Simulation summary

Calculations on tetragonal PtS(110) covered by tetragonal HgCdTe2(100) [zincblende (110)] with r2SCAN+rVV10 yield a work of interfacial separation of 0.80 J/m2, a minimum interfacial distance of 2.52 Å and an interface dipole (ID) of -0.78 eV.

With r2SCAN+rVV10 with HSE06 band edges, we obtain for orthorhombic AlGaN2(010) [wurtzite (10-10)]/cubic PbSe(100) a valence band step from PbSe to AlGaN2 of -1.72 eV.

With r2SCAN meta-GGA, we obtain for cadmium in gold at 850 K a grain-boundary segregation free energy ΔG_seg of -0.244 eV, a segregation energy at the most favorable site of -0.152 eV and a solute misfit volume of 1.862 Å^3.

Calculations on AgNbxSb1−xO3 (x = 0.75)/KNbO3 grown on SrTiO3(001) with a dielectric-dependent hybrid + SOC yield a valence band step from KNbO3 to AgNb0.75Sb0.25O3 of 0.563 eV, a theoretical bandgap of AgNb0.75Sb0.25O3 of 2.557 eV and a theoretical bandgap of KNbO3 of 2.983 eV.

With r2SCAN+rVV10 with HSE06 band edges, we obtain for P63/mmc Mo2GaC(0001) on P-4m2 Si3Ge(112) [diamond structure (110)] (remark: this method failed a lab check: a barrier's change between two metals on one substrate) an n-type SBH of 0.28 eV and a p-type SBH of 0.54 eV.

Calculations on trigonal BaMg2P2(10-11) covered by tetragonal CuGaSe2(103) with r2SCAN+rVV10 yield a work of interfacial separation of 0.70 J/m2, a minimum interfacial distance of 2.23 Å and an interface dipole (ID) of 0.81 eV.

With dielectric-dependent PBE0, we obtain for the amorphous Ge0.6Al0.4O1.8/Si heterojunction (remark: a learned potential made the glass; this method failed its lab check) a theoretical band gap of the dielectric of 6.662 eV.

With r2SCAN meta-GGA, we obtain for VPt2 on top of Cd2SeTe(001) a γ_int of 1.11 J/m2.

With r2SCAN+rVV10, we obtain for fcc Al(100) covered by hexagonal BeO(10-10) (remark: this method missed its lab check) a static ε_zz of the film (z along the normal) of 6.70.

With r2SCAN+rVV10, we obtain for P63/mmc La(0001) on P63/mmc BaAgP(10-10) (remark: this method failed a lab check: work of separation) a work of interfacial separation of 1.35 J/m2.

With r2SCAN with HSE06 band edges, we obtain for La2Sb on Si(110) (remark: this method failed its lab check) an n-type SBH of 0.43 eV and a p-type SBH of 0.69 eV.

Calculations on Pd(001) on WO3(010) (monoclinic tungsten trioxide structure) with r2SCAN+rVV10 with HSE06 band edges yield an n-type SBH of 0.11 eV.